Computed values

methyl-functionalized amorphous SiO$_{2}$ (model of SiOCH) with 2.8 Si-CH$_{3}$/nm² and 1.4 OH/nm², reaction Ru(tmm)(CO)3 → Ru(tmm)(CO)2* + CO (Ru(tmm)(CO)3 = tricarbonyl(trimethylenemethane)ruthenium) at a full inhibitor layer of (dimethylamino)trimethylsilane (bound by SiMe3(NMe2) + H* → SiC3H9* + C2H7N; 0.7 per nm²), 1.45 nm² supercell, gas pressure 10 Pa / transition-state theory on r2SCAN+rVV10 (remark: not checked against measurements; one patch of a glass that a learned potential made; the slab may have a lower form; with estimated vibrations) / Arrhenius activation energy of the surface reaction starting from the adsorbed state at 250 °C 1.86 eV / log10(ν / s⁻¹) of the reaction out of the adsorbed state at 250 °C 13.1 / common logarithm of the forward reaction rate coefficient (per second, from the adsorbed state) at 250 °C -4.9 / log10(k$_{rev}$/s⁻¹) at 250 °C 10.9 / Arrhenius-form activation energy for release of the gaseous product from the surface at 250 °C 0.19 eV / lg(A/s⁻¹), desorption of the gaseous product, T = 250 °C 14.0